Calculated properties

Zn$_{5}$NiTi (space group P4/mmm, tetragonal); DFT (PBEsol); cell volume per atom 14 Å³/atom
Y2Ru2O7 (space group Fd-3m), -2% biaxial strain in the (001) plane; DFT (PBEsol) (remark: doubtful); cell volume per atom 11 Å³/atom
monoclinic Te2SeSO8 (space group Cm); hybrid DFT (HSE06); cell volume per atom 16 Å³/atom
Zn$_{3}$CoEu (space group Pm$\bar{3}$m, cubic); DFT (PBEsol); cell volume per atom 19 Å³/atom
ordered TiMo$_{0.5}$W$_{0.5}$Ag$_{3}$Al$_{3}$ (space group Fmmm, orthorhombic), under uniaxial strain of -1.2% in the [010] direction; EAM (force field); cell volume per atom 17 Å³/atom
ordered Hg$_{0.25}$Zn$_{0.75}$S$_{0.5}$Se$_{0.5}$ (space group R3m, rhombohedral), +2% isotropic strain within the (0001) plane; MACE-MPA-0 (machine-learned potential); cell volume per atom 24 Å³/atom
RuPdSi4 (space group R-3m); DFT (r2SCAN); cell volume per atom 15 Å³/atom
Pd6Co (space group C2/m); DFT (PBEsol); cell volume per atom 14 Å³/atom